r2SCAN+rVV10 gives Ga2TeSeS [Cc] a NN Ga–S separation of 2.34 Å, a NN Ga–Se separation of 2.44 Å and a NN Ga–Te separation of 2.53 Å.